First-principles data

crystal & symmetry & method & volume per atom [Å³/atom] \\
\hline
CdZn4S5 & R3m & DFT-PBEsol & 20 \\